Calculated properties

r²SCAN+U predicts that Ni2Co3Te3O16 (Cm) has a mean Bader basin volume (Ni) of 9.1 Å³, a mean Bader basin volume (Co) of 7.8 Å³, a mean Bader basin volume (Te) of 8.9 Å³ and a mean Bader basin volume (O) of 12.8 Å³.
r²SCAN gives SrCa3Zn4 (P4/mmm) a mean Bader basin volume (Sr) of 20.9 Å³, a mean Bader basin volume (Ca) of 15.8 Å³ and a mean Bader basin volume (Zn) of 34.1 Å³.
r²SCAN+rVV10 gives Ba3NbAs3O (Pnma) a mean Bader basin volume (Ba) of 29.4 Å³, a mean Bader basin volume (Nb) of 17.0 Å³, a mean Bader basin volume (As) of 43.7 Å³ and a mean Bader basin volume (O) of 16.8 Å³.
r²SCAN gives Cu3PSe4 (P-43m) a mean Bader basin volume (Cu) of 14.8 Å³, a mean Bader basin volume (P) of 17.1 Å³ and a mean Bader basin volume (Se) of 25.7 Å³.
r²SCAN predicts that CsKPtF6 (P-31c) has a mean Bader basin volume (Cs) of 37.9 Å³, a mean Bader basin volume (K) of 20.1 Å³, a mean Bader basin volume (Pt) of 12.4 Å³ and a mean Bader basin volume (F) of 16.9 Å³.
r²SCAN gives Mn2C (P-31m) a mean Bader basin volume (Mn) of 10.6 Å³ and a mean Bader basin volume (C) of 9.9 Å³.
r²SCAN gives Cs3GdV2O8 (P-3m1) a mean Bader basin volume (Cs) of 34.1 Å³, a mean Bader basin volume (Gd) of 14.8 Å³, a mean Bader basin volume (V) of 7.4 Å³ and a mean Bader basin volume (O) of 17.5 Å³.
r²SCAN+rVV10 predicts that TiAs2Te6 (C2/m) has a mean Bader basin volume (Ti) of 11.0 Å³, a mean Bader basin volume (As) of 19.7 Å³ and a mean Bader basin volume (Te) of 33.8 Å³.
r²SCAN gives CoPd2Al2 (Cmmm) a mean Bader basin volume (Co) of 18.0 Å³, a mean Bader basin volume (Pd) of 19.8 Å³ and a mean Bader basin volume (Al) of 5.2 Å³.
r²SCAN predicts that MnPt4Cu (P21/m) has a mean Bader basin volume (Mn) of 9.8 Å³, a mean Bader basin volume (Pt) of 16.7 Å³ and a mean Bader basin volume (Cu) of 10.7 Å³.
r²SCAN predicts that NbNiCu (Imm2) has a mean Bader basin volume (Nb) of 13.7 Å³, a mean Bader basin volume (Ni) of 13.1 Å³ and a mean Bader basin volume (Cu) of 12.8 Å³.
r²SCAN gives Ti4ZnInO2 (P-6m2) a mean Bader basin volume (Ti) of 11.2 Å³, a mean Bader basin volume (Zn) of 20.2 Å³, a mean Bader basin volume (In) of 23.3 Å³ and a mean Bader basin volume (O) of 10.2 Å³.
r²SCAN gives Sr3Al4Ge2 (P-62m) a mean Bader basin volume (Sr) of 19.2 Å³, a mean Bader basin volume (Al) of 22.8 Å³ and a mean Bader basin volume (Ge) of 33.9 Å³.
r²SCAN gives CaPd4Bi2 (P42/mnm) a mean Bader basin volume (Ca) of 14.8 Å³, a mean Bader basin volume (Pd) of 19.4 Å³ and a mean Bader basin volume (Bi) of 26.5 Å³.
r²SCAN predicts that MgZn (Pmma) has a mean Bader basin volume (Mg) of 6.6 Å³ and a mean Bader basin volume (Zn) of 28.0 Å³.
r²SCAN predicts that WRh4Pt4 (I4/mmm) has a mean Bader basin volume (W) of 12.2 Å³, a mean Bader basin volume (Rh) of 14.0 Å³ and a mean Bader basin volume (Pt) of 15.7 Å³.
r²SCAN+U gives Sr3Co2O7 (I4/mmm) a mean Bader basin volume (Sr) of 15.7 Å³, a mean Bader basin volume (Co) of 6.8 Å³ and a mean Bader basin volume (O) of 12.5 Å³.
r²SCAN predicts that YNi3Zn9 (C2/m) has a mean Bader basin volume (Y) of 15.1 Å³, a mean Bader basin volume (Ni) of 13.5 Å³ and a mean Bader basin volume (Zn) of 14.1 Å³.
r²SCAN+rVV10 predicts that Rb2KNpSe4 (P2/m) has a mean Bader basin volume (Rb) of 30.0 Å³, a mean Bader basin volume (K) of 20.7 Å³, a mean Bader basin volume (Np) of 20.3 Å³ and a mean Bader basin volume (Se) of 40.8 Å³.
r²SCAN+rVV10 predicts that NH4SbF6 (C2/c) has a mean Bader basin volume (N) of 13.4 Å³, a mean Bader basin volume (H) of 2.6 Å³, a mean Bader basin volume (Sb) of 8.1 Å³ and a mean Bader basin volume (F) of 15.0 Å³.
r²SCAN+rVV10 predicts that Sr4CaY3Te8 (R-3m) has a mean Bader basin volume (Sr) of 20.2 Å³, a mean Bader basin volume (Ca) of 14.6 Å³, a mean Bader basin volume (Y) of 17.6 Å³ and a mean Bader basin volume (Te) of 46.9 Å³.
r²SCAN+rVV10 gives C9H7CrO3 (P-1) a mean Bader basin volume (Cr) of 8.8 Å³, a mean Bader basin volume (H) of 6.4 Å³, a mean Bader basin volume (C) of 9.8 Å³ and a mean Bader basin volume (O) of 19.8 Å³.
r²SCAN+rVV10 gives Cs2ZrAg2Po4 (C222) a mean Bader basin volume (Cs) of 39.6 Å³, a mean Bader basin volume (Zr) of 18.0 Å³, a mean Bader basin volume (Ag) of 26.0 Å³ and a mean Bader basin volume (Po) of 48.7 Å³.
r²SCAN predicts that Mg12Ag6Al (R-3) has a mean Bader basin volume (Mg) of 7.9 Å³, a mean Bader basin volume (Ag) of 36.3 Å³ and a mean Bader basin volume (Al) of 51.4 Å³.